Formula  Case  Theory  Remark  C_Q(²⁵Mg) [MHz]
MgO  mercury-for-magnesium substitution, charge +2, spin 1, about Oh symmetry, nucleus: Mg with 6 O at 2.05 to 2.16 Å, 3.05 Å from the atom with the most spin, mean of 12 alike  r2SCAN on HSE06 geometries  the sign means little, as η is near 1  2.36